Simulation summary

* BaMg3(CO3)4 [R32, no. 155]: r²SCAN mean phonon frequency ⟨ω⟩ for Ba atoms 114 1/cm, mean phonon frequency ⟨ω⟩ for Mg atoms 298 1/cm, mean phonon frequency ⟨ω⟩ for C atoms 1020 1/cm, mean phonon frequency ⟨ω⟩ for O atoms 520 1/cm
* ScCl3 (scandium chloride) [R-3, no. 148], hole carriers: HSE06 with spin–orbit coupling S (600 K, doping 1e+18 cm⁻³) 710 μV/K, S (600 K, doping 1e+19 cm⁻³) 512 μV/K, S (600 K, doping 1e+20 cm⁻³) 316 μV/K, S (600 K, doping 1e+21 cm⁻³) 143 μV/K
* AgAlS2 (silver aluminum sulfide) [Pna2_1, no. 33]: r²SCAN specific heat at constant volume at 298 K 0.440 J g⁻¹ K⁻¹
* CaYAgSe3 [P2_1/m, no. 11], electron carriers: r2SCAN with spin–orbit coupling (remark: The undoped crystal's own electrons and holes change the coefficient by 10 μV/K or more up to 10¹⁸ per cm³ at 900 K, and the second set's often at heavier doping and lower temperature too. Those values hang on the gap, and on giving electrons and holes the same relaxation time. r2SCAN usually makes a gap too narrow. HSE06 gives these bands a gap of 1.52 eV) S (900 K, doping 1e+18 cm⁻³) -551 μV/K, S (900 K, doping 1e+19 cm⁻³) -365 μV/K, S (900 K, doping 1e+20 cm⁻³) -178 μV/K
* Ca3YRhO6 [R-3c, no. 167], 300 K: r²SCAN median speed of heat-carrying phonons along the highest-κ direction 2.8 km s⁻¹, median lifetime of heat-carrying phonons along the direction of highest thermal conductivity 3.2 ps
* BiTeI (bismuth telluroiodide) [P3m1, no. 156]: r2SCAN+rVV10 √⟨u_c²⟩ of Bi at 298 K 0.154 Å, u_rms,⊥c(Bi, 298 K) 0.121 Å, √⟨u_c²⟩ of Te at 298 K 0.138 Å, u_rms,⊥c(Te, 298 K) 0.127 Å, √⟨u_c²⟩ of I at 298 K 0.140 Å, u_rms,⊥c(I, 298 K) 0.144 Å
* BiMgO3 [R3, no. 146]: r²SCAN elastic stiffness C11 218 GPa, elastic stiffness C12 104 GPa, elastic stiffness C13 71.5 GPa, elastic stiffness C33 187 GPa, elastic stiffness C44 59.5 GPa, elastic stiffness C14 5.2 GPa
* RbUO2(NO3)3 (rubidium uranyl nitrate) [R-3c, no. 167]: r²SCAN electronic part of the relative permittivity (εel) 2.49, ionic part of the relative permittivity 2.16, refractive index 1.58, refractive index anisotropy (Δn) 0.190, reflectivity below the band gap 0.050, αe 19.1 Å³ per formula unit
* Al2SiS [I-42d, no. 122]: r2SCAN with spin–orbit coupling undoped conductivity σ along lattice vector a divided by scattering time τ at 900 K 0.0021 ×10¹⁸ per Ω m s, ratio of c-axis electrical conductivity to relaxation time at 900 K without doping 0.0024 ×10¹⁸ per Ω m s
* BaCaZr2O6 [Imm2, no. 44], hole carriers: r2SCAN with spin–orbit coupling maximum PF/τ at 300 K 23 ×10¹⁰ W/(m K² s), maximum PF/τ at 600 K 36 ×10¹⁰ W/(m K² s), maximum PF/τ at 900 K 41 ×10¹⁰ W/(m K² s)
* Sr3Al2As4 [C2/c, no. 15], hole carriers: r2SCAN with spin–orbit coupling S (900 K, doping 1e+18 cm⁻³) 560 μV/K, S (900 K, doping 1e+19 cm⁻³) 363 μV/K, S (900 K, doping 1e+20 cm⁻³) 181 μV/K, S (900 K, doping 1e+21 cm⁻³) 59 μV/K
* D024 HfPd3 [P63/mmc]: HSE06 with spin–orbit coupling thermopower S (undoped, T = 300 K) 1 μV/K, thermopower S (undoped, T = 600 K) 3 μV/K, thermopower S (undoped, T = 900 K) 6 μV/K